Calculated properties

With B2GP-PLYP-D3(BJ)//ωB97X-D3(BJ), we obtain for the gas-phase dissociative electron attachment e⁻ + Fe(C2Me2)(CO)3 → Fe(C2Me2)(CO)2⁻ + CO (C2Me2: 2-butyne) (remark: not checked against measurements; the double hybrid and the other functionals disagree) a thermodynamic threshold energy at 0 K of 1.34 eV. Calculations on charge-compensated Gd-doped tetragonal Hf0.5Zr0.5O2 (P42/nmc) with Gd on 12.5% of cation sites and vacancies on 3.12% of O sites (in-plane lattice fixed to the polar phase's (111) plane at -2% biaxial strain, most stable orientation of this phase, one Hf14Zr14Gd4O62 special quasirandom structure) with r²SCAN+rVV10 (remark: not checked against measurements; the tetragonal cell is distorted, and is tetragonal only on average; nearer to cubic than to tetragonal) yield an average ion-clamped dielectric constant ε∞ of 4.83. Calculations on a vacancy of O in theta-Al2O3 (C2/m) (charge +1, spin 1/2, on the O site with 3 Al at a mean 1.83 Å, about Cs symmetry, nucleus: O with 4 Al at 1.77 to 1.99 Å, 1.77 Å from the atom with the most spin) with r²SCAN on HSE06 geometries (remark: this charge is never the stable one; in a test radical the isotropic part was over 25% off the all-electron value) yield an a_iso(¹⁷O) of -15.0 MHz and a ¹⁷O anisotropic hfi parameter (A∥ − a)/2 of -3.04 MHz. Calculations on the aqueous equilibrium [Ge(OH)5]⁻ + C6H8O7 ⇌ [Ge(C6H5O7)(OH)2(H2O)]⁻ + 2 H2O (ligand, in any protonation state: citrate) with PBE0-D3(BJ)/SMD//B3LYP-D4 with no outer waters (remark: not checked against measurements, and ωB97M-V/SMD's mean absolute error on binding constants is 8.1 log units) yield a base-10 logarithm of the equilibrium constant at 25 °C of 13.2.